First-principles data

1. Co2IrPdSi4 (Pm, #6): GGA-PBEsol formation energy -0.66 eV per atom
2. AgCu3Ti4 (Amm2, #38): PET-MAD-S 1.6 (machine-learned potential) formation energy -0.11 eV per atom